Pt6Al (space group R-3) by EAM (force field) (remark: without LO-TO splitting) => highest Γ-point phonon frequency 203 cm⁻¹
Ba6W3O14 (space group P3) by DFT (r2SCAN) => density of states within about 0.4 eV of the Fermi energy 0.603 states/eV per atom
ordered Mg2Zn0.5Hg0.5As2 (space group P3m1), -4.5% uniaxial strain along [0001] by hybrid DFT (HSE06) => lattice constant a 4.257 angstrom, unit cell dimension c 12.97 angstrom, density ρ 5.410 g/cm^3, mean distance to the closest neighbouring atom 2.666 angstrom, d_min(Mg–first shell) 2.585 angstrom, longest Mg bond length in the first coordination shell 3.003 angstrom
Mn2Fe5Al (space group I4/mmm) by DFT (PBEsol) => lattice constant a 3.864 angstrom, unit cell dimension c 11.61 angstrom, density ρ 7.971 g/cm^3, mean distance to the closest neighbouring atom 2.389 angstrom
Ca2YRuO6 (space group C2/m) by PBEsol+DMFT (remark: not the ground state) => computed band gap 1.24 eV
GaB2NP2 (space group P3m1), on the lattice of GaB2NAs2 by DFT (r2SCAN) => mean distance to the closest neighbouring atom 1.887 angstrom, mean radius of the first coordination shell around the phosphorus site 2.043 angstrom
Ti3Mo5 (space group P4/mmm), -2.4% biaxial strain in the (110) plane by DFT (PBEsol) => computed band gap 0.00 eV
FePtF6 (space group R-3) by DFT (PBEsol) => net spin moment 0.50 μB/atom
YRh2Al2 (space group I4/mmm) by hybrid DFT (HSE06) => formation energy -1.03 eV/atom
Cs3In3Sb2 (space group R-3m) by PET-MAD-S 1.6 (machine-learned potential) => formation energy -0.29 eV/atom
SnW2S8 (space group P-3m1) by r2SCAN+D3(BJ) => density of states within about 0.4 eV of the Fermi energy 0.401 states/eV per atom
CsY2Br7 (space group Cmmm) by hybrid DFT (HSE06) => density ρ 3.958 g/cm^3, mean distance to the closest neighbouring atom 2.953 angstrom, lattice constant a 8.951 angstrom, cell length b 14.57 angstrom, unit cell dimension c 5.599 angstrom, mean radius of the first coordination shell around the bromine site 3.114 angstrom